Relaxed structures from a DFT study of Zr(CH3O)(MeCp)(CH3) adsorbed on Si-terminated ZrSi2(021) (axes c < a < b)

They can include metastable forms and reference structures, such as a clean host or a free molecule. Learned potentials proposed many of the starting structures, and made any amorphous part.

A slab (C8H13OSi60Zr31), relaxed in rev-vdW-DF2 with the first 50 atoms held:
113
Lattice="12.395 0 0 -1.3933 12.3164 0 0 0 27.5" pbc="T T F"
Si 7.082 2.377 6
Si 4.324 4.841 6
Si 1.566 7.304 6
Si 11.204 9.767 6
Si 8.446 12.23 6
Si 2.045 2.289 6.352
Si 11.682 4.753 6.352
Si 8.925 7.216 6.352
Si 6.167 9.679 6.352
Si 3.409 12.143 6.352
Zr 0.223 0.25 7.045
Zr 9.861 2.713 7.045
Zr 7.103 5.177 7.045
Zr 4.345 7.64 7.045
Zr 1.588 10.103 7.045
Zr 7.454 0.019 7.301
Zr 4.696 2.482 7.301
Zr 1.939 4.946 7.301
Zr -0.819 7.409 7.301
Zr 8.818 9.872 7.301
Si 2.875 0.443 7.993
Si 0.117 2.906 7.993
Si 9.754 5.369 7.993
Si 6.997 7.833 7.993
Si 4.239 10.296 7.993
Si 10.233 0.355 8.345
Si 7.476 2.818 8.345
Si 4.718 5.282 8.345
Si 1.96 7.745 8.345
Si -0.797 10.208 8.345
Si 5.992 1.158 9.291
Si 3.235 3.621 9.291
Si 0.477 6.085 9.291
Si 10.114 8.548 9.291
Si 7.357 11.011 9.291
Si 0.956 1.07 9.642
Si 10.593 3.533 9.642
Si 7.835 5.997 9.642
Si 5.078 8.46 9.642
Si 2.32 10.923 9.642
Zr 8.771 1.494 10.335
Zr 6.014 3.957 10.335
Zr 3.256 6.421 10.335
Zr 0.499 8.884 10.335
Zr 10.136 11.347 10.335
Zr 3.607 1.263 10.591
Zr 0.849 3.726 10.591
Zr 10.487 6.189 10.591
Zr 7.729 8.653 10.591
Zr 4.971 11.116 10.591
Si 11.428 1.698 11.265
Si 8.676 4.158 11.277
Si 5.925 6.62 11.26
Si 3.162 9.091 11.255
Si 0.398 11.555 11.261
Si 3.651 4.063 11.646
Si 6.409 1.621 11.665
Si 0.864 6.526 11.66
Si 10.511 9.006 11.655
Si 7.772 11.478 11.664
Si 2.179 2.422 12.584
Si 9.039 7.357 12.583
Si 6.307 9.834 12.591
Si 3.547 12.3 12.593
Si 11.827 4.918 12.664
Si 9.471 2.28 13.007
Si 6.703 4.74 13.035
Si 4.005 7.185 12.979
Si 1.172 9.708 12.993
Si 10.834 12.124 13.014
Zr 4.867 2.681 13.65
Zr 2.148 5.11 13.621
Zr -0.685 7.64 13.647
Zr 8.994 10.063 13.647
Zr 7.631 0.216 13.655
Zr -0.238 2.505 13.841
Zr 3.899 9.92 13.814
Zr 2.521 0.048 13.852
Zr 9.409 4.969 13.869
Zr 6.641 7.439 13.856
Si 2.064 7.817 14.361
Si 10.392 0.528 14.529
Si 7.63 2.99 14.533
Si 4.854 5.446 14.547
Si -0.673 10.4 14.532
Si 5.097 0.168 14.931
Si 2.323 2.614 14.918
Si 9.207 7.53 14.916
Si 6.465 10.007 14.928
Si -0.399 5.037 15.051
H 2.763 9.771 15.921
C 2.797 8.65 16.005
H 3.83 8.32 16.205
Zr 1.045 6.701 16.65
O -0.376 7.948 17.031
H 2.257 8.581 16.987
H 3.118 4.294 17.184
H 10.945 9.669 17.361
H 4.726 6.53 17.588
H 0.523 3.736 17.692
C 2.437 4.903 17.775
H 10.127 8.142 17.825
C 11.097 8.669 17.805
C 1.065 4.614 18.033
C 2.78 6.114 18.433
C 4.151 6.713 18.51
H 4.119 7.796 18.697
H -0.927 8.785 18.838
C 0.555 5.654 18.856
C 1.602 6.584 19.09
H -0.47 5.742 19.211
H 4.712 6.254 19.339
H 1.532 7.495 19.683

A slab (C8H13OSi60Zr31), relaxed in rev-vdW-DF2 with the first 50 atoms held:
113
Lattice="12.395 0 0 -1.3933 12.3164 0 0 0 27.5" pbc="T T F"
Si 7.082 2.377 6
Si 4.324 4.841 6
Si 1.566 7.304 6
Si 11.204 9.767 6
Si 8.446 12.23 6
Si 2.045 2.289 6.352
Si 11.682 4.753 6.352
Si 8.925 7.216 6.352
Si 6.167 9.679 6.352
Si 3.409 12.143 6.352
Zr 0.223 0.25 7.045
Zr 9.861 2.713 7.045
Zr 7.103 5.177 7.045
Zr 4.345 7.64 7.045
Zr 1.588 10.103 7.045
Zr 7.454 0.019 7.301
Zr 4.696 2.482 7.301
Zr 1.939 4.946 7.301
Zr -0.819 7.409 7.301
Zr 8.818 9.872 7.301
Si 2.875 0.443 7.993
Si 0.117 2.906 7.993
Si 9.754 5.369 7.993
Si 6.997 7.833 7.993
Si 4.239 10.296 7.993
Si 10.233 0.355 8.345
Si 7.476 2.818 8.345
Si 4.718 5.282 8.345
Si 1.96 7.745 8.345
Si -0.797 10.208 8.345
Si 5.992 1.158 9.291
Si 3.235 3.621 9.291
Si 0.477 6.085 9.291
Si 10.114 8.548 9.291
Si 7.357 11.011 9.291
Si 0.956 1.07 9.642
Si 10.593 3.533 9.642
Si 7.835 5.997 9.642
Si 5.078 8.46 9.642
Si 2.32 10.923 9.642
Zr 8.771 1.494 10.335
Zr 6.014 3.957 10.335
Zr 3.256 6.421 10.335
Zr 0.499 8.884 10.335
Zr 10.136 11.347 10.335
Zr 3.607 1.263 10.591
Zr 0.849 3.726 10.591
Zr 10.487 6.189 10.591
Zr 7.729 8.653 10.591
Zr 4.971 11.116 10.591
Si 11.438 1.692 11.264
Si 8.685 4.164 11.251
Si 5.926 6.636 11.3
Si 3.153 9.094 11.265
Si 0.398 11.547 11.275
Si 6.38 1.591 11.643
Si 3.619 4.054 11.641
Si 0.87 6.543 11.632
Si 10.515 9.003 11.651
Si 7.761 11.443 11.654
Si 2.155 2.419 12.579
Si 11.794 4.895 12.577
Si 9.035 7.362 12.591
Si 6.295 9.779 12.604
Si 3.534 12.276 12.597
Si 9.513 2.26 12.979
Si 3.927 7.251 12.989
Si 1.199 9.671 13.016
Si 10.826 12.12 13.025
Si 6.705 4.793 13.054
Zr 7.637 0.193 13.618
Zr 2.049 5.144 13.588
Zr -0.624 7.604 13.605
Zr 4.859 2.666 13.658
Zr 8.992 10.052 13.655
Zr -0.24 2.512 13.843
Zr 9.407 4.98 13.809
Zr 2.524 0.054 13.867
Zr 3.886 9.902 13.861
Zr 6.648 7.423 14.069
Si 7.574 2.893 14.44
Si 4.627 5.341 14.368
Si 10.379 0.512 14.55
Si 2.106 7.915 14.548
Si -0.642 10.374 14.543
Si 5.11 0.142 14.937
Si 2.319 2.645 14.908
Si -0.412 5.09 14.911
Si 9.335 7.547 14.901
Si 6.453 10.076 14.927
H 9.505 4.299 15.884
C 8.634 3.581 15.993
Zr 6.353 4.896 16.22
H 9.144 2.635 16.257
O 6.669 6.939 16.301
H 4.465 2.356 16.91
H 8.2 3.9 16.973
H 3.328 4.794 17.129
H 7.995 8.279 17.159
C 4.887 3.212 17.432
C 7.03 7.792 17.384
H 7.051 1.383 17.481
C 4.288 4.5 17.546
H 6.261 8.572 17.511
C 6.108 3.21 18.153
C 5.146 5.303 18.34
H 7.134 7.215 18.316
C 6.98 2.013 18.382
H 4.97 6.343 18.604
H 7.995 2.292 18.698
C 6.281 4.522 18.695
H 6.549 1.387 19.18
H 7.115 4.841 19.32

A slab (C8H13OSi60Zr31), relaxed in rev-vdW-DF2 with the first 50 atoms held:
113
Lattice="12.395 0 0 -1.3933 12.3164 0 0 0 27.5" pbc="T T F"
Si 7.082 2.377 6
Si 4.324 4.841 6
Si 1.566 7.304 6
Si 11.204 9.767 6
Si 8.446 12.23 6
Si 2.045 2.289 6.352
Si 11.682 4.753 6.352
Si 8.925 7.216 6.352
Si 6.167 9.679 6.352
Si 3.409 12.143 6.352
Zr 0.223 0.25 7.045
Zr 9.861 2.713 7.045
Zr 7.103 5.177 7.045
Zr 4.345 7.64 7.045
Zr 1.588 10.103 7.045
Zr 7.454 0.019 7.301
Zr 4.696 2.482 7.301
Zr 1.939 4.946 7.301
Zr -0.819 7.409 7.301
Zr 8.818 9.872 7.301
Si 2.875 0.443 7.993
Si 0.117 2.906 7.993
Si 9.754 5.369 7.993
Si 6.997 7.833 7.993
Si 4.239 10.296 7.993
Si 10.233 0.355 8.345
Si 7.476 2.818 8.345
Si 4.718 5.282 8.345
Si 1.96 7.745 8.345
Si -0.797 10.208 8.345
Si 5.992 1.158 9.291
Si 3.235 3.621 9.291
Si 0.477 6.085 9.291
Si 10.114 8.548 9.291
Si 7.357 11.011 9.291
Si 0.956 1.07 9.642
Si 10.593 3.533 9.642
Si 7.835 5.997 9.642
Si 5.078 8.46 9.642
Si 2.32 10.923 9.642
Zr 8.771 1.494 10.335
Zr 6.014 3.957 10.335
Zr 3.256 6.421 10.335
Zr 0.499 8.884 10.335
Zr 10.136 11.347 10.335
Zr 3.607 1.263 10.591
Zr 0.849 3.726 10.591
Zr 10.487 6.189 10.591
Zr 7.729 8.653 10.591
Zr 4.971 11.116 10.591
Si 11.428 1.698 11.265
Si 8.676 4.158 11.277
Si 5.926 6.62 11.26
Si 3.162 9.091 11.254
Si 0.398 11.555 11.261
Si 3.652 4.063 11.646
Si 6.409 1.621 11.665
Si 0.864 6.526 11.66
Si 10.511 9.006 11.655
Si 7.772 11.478 11.664
Si 2.179 2.422 12.584
Si 9.04 7.357 12.583
Si 6.307 9.834 12.591
Si 3.547 12.3 12.593
Si 11.828 4.917 12.664
Si 9.471 2.279 13.008
Si 6.704 4.74 13.035
Si 4.006 7.186 12.979
Si 1.172 9.709 12.992
Si 10.834 12.124 13.014
Zr 4.867 2.682 13.65
Zr 2.149 5.11 13.62
Zr -0.684 7.639 13.647
Zr 8.994 10.063 13.647
Zr 7.631 0.216 13.655
Zr -0.238 2.504 13.841
Zr 3.9 9.921 13.814
Zr 2.521 0.049 13.852
Zr 9.409 4.969 13.87
Zr 6.642 7.439 13.856
Si 2.064 7.818 14.358
Si 10.392 0.528 14.529
Si 7.63 2.99 14.533
Si 4.854 5.447 14.547
Si -0.672 10.4 14.533
Si 5.097 0.168 14.931
Si 2.324 2.615 14.918
Si 9.208 7.53 14.916
Si 6.465 10.007 14.928
Si -0.397 5.036 15.051
H 2.756 9.773 15.917
C 2.796 8.652 16.002
H 3.831 8.328 16.201
Zr 1.055 6.696 16.648
O -0.369 7.937 17.036
H 2.258 8.582 16.985
H 3.192 4.343 17.173
H 10.959 9.661 17.376
H 0.61 3.705 17.649
H 4.737 6.605 17.626
C 2.488 4.925 17.765
H 10.132 8.134 17.821
C 11.103 8.656 17.811
C 1.123 4.594 18.007
C 2.791 6.137 18.441
C 4.143 6.773 18.539
H 4.081 7.855 18.726
C 0.576 5.609 18.837
H -0.925 8.761 18.848
C 1.594 6.566 19.092
H -0.454 5.663 19.183
H 4.704 6.328 19.377
H 1.491 7.467 19.695

A slab (C8H13OSi60Zr31), relaxed in rev-vdW-DF2 with the first 50 atoms held:
113
Lattice="12.395 0 0 -1.3933 12.3164 0 0 0 27.5" pbc="T T F"
Si 7.082 2.377 6
Si 4.324 4.841 6
Si 1.566 7.304 6
Si 11.204 9.767 6
Si 8.446 12.23 6
Si 2.045 2.289 6.352
Si 11.682 4.753 6.352
Si 8.925 7.216 6.352
Si 6.167 9.679 6.352
Si 3.409 12.143 6.352
Zr 0.223 0.25 7.045
Zr 9.861 2.713 7.045
Zr 7.103 5.177 7.045
Zr 4.345 7.64 7.045
Zr 1.588 10.103 7.045
Zr 7.454 0.019 7.301
Zr 4.696 2.482 7.301
Zr 1.939 4.946 7.301
Zr -0.819 7.409 7.301
Zr 8.818 9.872 7.301
Si 2.875 0.443 7.993
Si 0.117 2.906 7.993
Si 9.754 5.369 7.993
Si 6.997 7.833 7.993
Si 4.239 10.296 7.993
Si 10.233 0.355 8.345
Si 7.476 2.818 8.345
Si 4.718 5.282 8.345
Si 1.96 7.745 8.345
Si -0.797 10.208 8.345
Si 5.992 1.158 9.291
Si 3.235 3.621 9.291
Si 0.477 6.085 9.291
Si 10.114 8.548 9.291
Si 7.357 11.011 9.291
Si 0.956 1.07 9.642
Si 10.593 3.533 9.642
Si 7.835 5.997 9.642
Si 5.078 8.46 9.642
Si 2.32 10.923 9.642
Zr 8.771 1.494 10.335
Zr 6.014 3.957 10.335
Zr 3.256 6.421 10.335
Zr 0.499 8.884 10.335
Zr 10.136 11.347 10.335
Zr 3.607 1.263 10.591
Zr 0.849 3.726 10.591
Zr 10.487 6.189 10.591
Zr 7.729 8.653 10.591
Zr 4.971 11.116 10.591
Si 11.435 1.695 11.272
Si 8.681 4.166 11.303
Si 5.925 6.63 11.304
Si 3.156 9.091 11.266
Si 0.399 11.548 11.272
Si 6.394 1.608 11.64
Si 3.637 4.065 11.636
Si 0.871 6.53 11.634
Si 10.512 8.991 11.646
Si 7.757 11.455 11.644
Si 2.173 2.432 12.586
Si 11.776 4.894 12.596
Si 9.035 7.343 12.606
Si 6.301 9.793 12.603
Si 3.541 12.285 12.585
Si 9.475 2.304 13.046
Si 6.742 4.761 13.041
Si 3.968 7.23 13.01
Si 1.203 9.672 13.015
Si 10.837 12.134 13.02
Zr 7.631 0.207 13.61
Zr 4.866 2.668 13.624
Zr 2.1 5.143 13.591
Zr -0.617 7.598 13.609
Zr 8.99 10.081 13.624
Zr 2.529 0.053 13.866
Zr -0.227 2.519 13.864
Zr 3.892 9.908 13.862
Zr 9.386 5.001 14.057
Zr 6.652 7.442 14.103
Si 4.725 5.346 14.402
Si 10.384 0.533 14.543
Si 7.539 2.861 14.487
Si 2.123 7.918 14.539
Si -0.64 10.38 14.541
Si 5.113 0.145 14.917
Si 2.341 2.629 14.918
Si -0.328 5.103 14.907
Si 9.352 7.667 14.894
Si 6.467 10.094 14.921
Zr 6.681 4.848 16.234
H 10.006 4.989 16.194
O 6.662 6.996 16.279
C 8.989 4.929 16.668
H 5 2.158 16.896
H 3.658 4.48 17.201
H 8.149 8.14 17.189
H 9.087 4.001 17.254
H 7.662 1.399 17.397
C 5.354 3.035 17.435
H 9.017 5.788 17.364
C 7.106 7.809 17.357
H 6.469 8.707 17.427
C 4.642 4.253 17.604
C 6.588 3.123 18.134
C 7.577 2.012 18.307
H 7.063 7.255 18.306
C 5.441 5.112 18.398
H 8.578 2.387 18.563
C 6.644 4.423 18.717
H 5.175 6.123 18.696
H 7.257 1.348 19.127
H 7.465 4.806 19.32
